First-principles data

Task: estimate the the study of adsorption in HSE06 (starting from r²SCAN's structures) result for Y2Ca6O9 (0001) in P-3m1.
Answer: adsorption energy of F by HSE06 2.20 eV

Q: What does the study of adsorption in HSE06 (starting from r²SCAN's structures) give for Hf2CdCaO6 (010) in Pmc21?
A: The adsorption energy of F by HSE06 is 0.78 eV.